hexagonal ZnO (P6₃mc, #186), threading mixed (a+c) dislocation, Burgers vector 1/3⟨11-23⟩, line along [0001], glide plane (1-100), core structure: 5/7 ring, dipole array with cores 18 Å apart; r2SCAN (remark: not checked against measurements); dislocation core energy per unit length (core radius r_c = b): 1.131 eV/Å; E/L (core + elastic): 1.754 eV/Å; Kb²/4π: 0.862 eV/Å; dislocation excess volume per unit length: -5.0 Å³/Å
hexagonal AlN (P6₃mc, #186), basal 30° Shockley partial, Burgers vector 1/3⟨1-100⟩, line along ⟨11-20⟩, glide plane (0001), core structure: Al core: glide set, with its core atoms paired along the line; N core: glide set, unreconstructed, dipole array with cores 14 Å apart; r2SCAN (remark: not checked against measurements; the cell has little or no gap, so it may not be converged); average dislocation core energy of the Al-core and N-core dislocations, core cutoff radius b: 0.523 eV/Å; average line energy of the Al- and N-terminated dislocation cores, sum of core, elastic strain and fault terms: 1.004 eV/Å
cubic Ni (Fm-3m, #225), 1/2⟨110⟩ edge dislocation, Burgers vector 1/2⟨110⟩, line along ⟨112⟩, glide plane (111), dipole array with cores 22 Å apart; RPBE (remark: not checked against measurements; includes a splitting whose width the cell sets); dislocation core energy per unit length (core radius r_c = b): 0.140 eV/Å
hexagonal GaN (P6₃mc, #186), threading screw (c-type) dislocation, Burgers vector [0001], line along [0001], lowest core structure found, dipole array with cores 18 Å apart; r2SCAN (remark: not checked against measurements); dislocation core energy per unit length (core radius r_c = b): 2.683 eV/Å; E/L (core + elastic): 3.593 eV/Å; Kb²/4π: 1.311 eV/Å; dislocation excess volume per unit length: -0.7 Å³/Å
cubic CdTe (F-43m, #216), Frank partial of vacancy type, Burgers vector 1/3⟨111⟩, line along ⟨110⟩, fault plane (111), lowest core structure found, dipole array with cores 22 Å apart; r2SCAN (remark: not checked against measurements; a split core, whose energy depends on the cell); average dislocation core energy of the Cd-core and Te-core dislocations, core cutoff radius b: 0.462 eV/Å; average line energy of the Cd- and Te-terminated dislocation cores, sum of core, elastic strain and fault terms: 0.551 eV/Å
C (Fd-3m), Lomer edge dislocation, Burgers vector 1/2⟨110⟩, line along ⟨110⟩, glide plane (001), core structure: 5/7 ring, dipole array with cores 12 Å apart; r2SCAN (remark: not checked against measurements; depends a little on where the elastic correction puts the line; the crystal between the cell's cores is strongly sheared); dislocation core energy per unit length (core radius r_c = b): 0.483 eV/Å
cubic AlP (F-43m, #216), Frank partial of vacancy type, Burgers vector 1/3⟨111⟩, line along ⟨110⟩, fault plane (111), lowest core structure found, dipole array with cores 19 Å apart; r2SCAN (remark: not checked against measurements); average dislocation core energy of the Al-core and P-core dislocations, core cutoff radius b: 0.966 eV/Å; average line energy of the Al- and P-terminated dislocation cores, sum of core, elastic strain and fault terms: 1.199 eV/Å; Kb²/4π: 0.360 eV/Å; mean dislocation formation volume per unit length for the Al and P cores: 0.5 Å³/Å